Calculated properties

| Crystal | Symmetry | System | Method | Remark | Result | experimental value |
|---|---|---|---|---|---|---|
| ordered W$_{0.5}$Mo$_{0.5}$ | C2/m | +1.5% [010] uniaxial strain | WC | - | electronic density of states near the Fermi level (within about 0.2 eV) 0.541 states/eV per atom | - |
| TiY$_{3}$O$_{6}$ | P-62m | +0.75% (0001) biaxial strain | GGA-PBEsol | - | electronic density of states near the Fermi level (within about 0.2 eV) 0.470 states/eV per atom; degree of spin polarisation around E$_{F}$ 69.75 %; max. atomic spin moment m$_{s}$ 0.507 Bohr magnetons; strain energy E$_{s}$ 0.726 meV/atom; average in-plane normal stress (+ tensile, − compressive) 1.121 GPa | - |
| V$_{2}$SrAs$_{2}$ | P-3m1 | same cell size and shape as SrMn$_{2}$As$_{2}$ | GGA-PBE | - | electronic density of states near the Fermi level (within about 0.2 eV) 0.650 states/eV per atom; max. atomic spin moment m$_{s}$ 1.680 Bohr magnetons | - |
| NiIr$_{2}$HfSi$_{4}$ | Pm | +0.8% (010) biaxial strain | GGA-PBE | - | electronic density of states near the Fermi level (within about 0.2 eV) 0.520 states/eV per atom; strain energy E$_{s}$ 1.186 meV/atom; average in-plane normal stress (+ tensile, − compressive) 1.619 GPa | - |
| Bi$_{2}$SbGaTe$_{6}$ | Cm | -1.5% (100) biaxial strain | LDA | doubtful | electronic density of states near the Fermi level (within about 0.2 eV) 0.170 states/eV per atom | - |
| VCrO$_{3}$ | R3 | same cell size and shape as TiVO$_{3}$ | GGA-PBE | - | electronic density of states near the Fermi level (within about 0.2 eV) 0.759 states/eV per atom; degree of spin polarisation around E$_{F}$ 12.94 %; max. atomic spin moment m$_{s}$ 2.284 Bohr magnetons | - |
| Au6InSn | P4/mmm | - | GGA-PBEsol | - | electronic density of states near the Fermi level (within about 0.2 eV) 0.310 states/eV per atom | - |
| Ru$_{2}$BaP$_{2}$ | I4/mmm | same cell size and shape as BaFe$_{2}$P$_{2}$ | r²SCAN | - | electronic density of states near the Fermi level (within about 0.2 eV) 0.385 states/eV per atom | - |
| cubic perovskite NbSrO$_{3}$ | - | -2.25% (001) biaxial strain | r²SCAN | - | electronic density of states near the Fermi level (within about 0.2 eV) 0.236 states/eV per atom | - |
| Ni$_{3}$VGeSi$_{3}$ | Pm | - | GGA-PBE | - | electronic density of states near the Fermi level (within about 0.2 eV) 0.514 states/eV per atom | - |
| MnFe2Co | P2/m | +2% biaxial strain in the (001) plane, other dimensions held | r²SCAN | - | electronic density of states near the Fermi level (within about 0.2 eV) 0.535 states/eV per atom; average electron speed at the Fermi level 3.889 10⁵ m/s; degree of spin polarisation around E$_{F}$ -45.78 %; max. atomic spin moment m$_{s}$ 3.311 Bohr magnetons | - |
| Ru$_{2}$TaTi | P4/mmm | - | GGA-PBEsol | - | electronic density of states near the Fermi level (within about 0.2 eV) 0.778 states/eV per atom; average electron speed at the Fermi level 3.470 10⁵ m/s | - |
| anti-NiAs-type NbN | - | initialized in the P63/mmc phase | GGA-PBE | - | electronic density of states near the Fermi level (within about 0.2 eV) 0.205 states/eV per atom; average electron speed at the Fermi level 4.490 10⁵ m/s; G$_{VRH}$ 201.2 GPa; E$_{Hill}$ 498.0 GPa; elastic stiffness c11 587.9 GPa; elastic stiffness c12 201.0 GPa | NbN (phase not stated): shear modulus = 156 GPa (isotropic average); NbN (ε, hexagonal, P63/mmc): Young's modulus = 480 GPa |
| NiZr$_{2}$ | I4/mcm | at p = 2 GPa | GGA-PBEsol | - | electronic density of states near the Fermi level (within about 0.2 eV) 1.007 states/eV per atom; temperature of fusion (T$_{fus}$) 1330 K | NiZr2 (CuAl2 type (C16), I4/mcm) at ambient pressure: melting point = 1440 K |
| Ta$_{4}$N | Pm-3m | - | r²SCAN | - | electronic density of states near the Fermi level (within about 0.2 eV) 0.604 states/eV per atom | - |
| PtIrMn$_{3}$Mo$_{3}$ | Pm | +3% (001) biaxial strain | LDA | - | electronic density of states near the Fermi level (within about 0.2 eV) 1.163 states/eV per atom; strain energy E$_{s}$ 35.29 meV/atom; average in-plane normal stress (+ tensile, − compressive) 13.94 GPa | - |
| PtCu2Al3 | Fmm2 | at 4.5 GPa | LDA | - | electronic density of states near the Fermi level (within about 0.2 eV) 0.345 states/eV per atom | - |
| InTlSe2 | I4/mcm | -0.75% biaxial strain in the (001) plane | LDA | - | electronic density of states near the Fermi level (within about 0.2 eV) 0.307 states/eV per atom; strain energy E$_{s}$ 0.442 meV/atom; average in-plane normal stress (+ tensile, − compressive) -0.286 GPa | - |
| SnCu$_{2}$Ag | F-43m | at p = 4 GPa | r²SCAN+rVV10 | - | electronic density of states near the Fermi level (within about 0.2 eV) 0.199 states/eV per atom; average electron speed at the Fermi level 13.40 10⁵ m/s | - |
| V4CN3 | Cmmm | - | GGA-PBE | - | electronic density of states near the Fermi level (within about 0.2 eV) 0.769 states/eV per atom; G$_{VRH}$ 163.8 GPa; E$_{Hill}$ 416.6 GPa; Hill-averaged Poisson ratio 0.272; isotropic aggregate V$_{P}$ 9.286 km/s; transverse sound velocity v$_{t}$ of the polycrystalline aggregate 5.198 km/s | - |
| CoGe | R-3m | - | GGA-PBE | - | electronic density of states near the Fermi level (within about 0.2 eV) 0.814 states/eV per atom; average electron speed at the Fermi level 3.519 10⁵ m/s; degree of spin polarisation around E$_{F}$ -22.46 %; max. atomic spin moment m$_{s}$ 0.287 Bohr magnetons | - |
| ZnSnPBi | Pmm2 | - | r²SCAN+D3(BJ) | - | electronic density of states near the Fermi level (within about 0.2 eV) 0.145 states/eV per atom | - |
| AgW$_{3}$ | P2/m | at p = 5 GPa | GGA-PBE | - | electronic density of states near the Fermi level (within about 0.2 eV) 0.644 states/eV per atom | - |
| C54 TiSi2 | Fddd | - | WC | - | electronic density of states near the Fermi level (within about 0.2 eV) 0.373 states/eV per atom | - |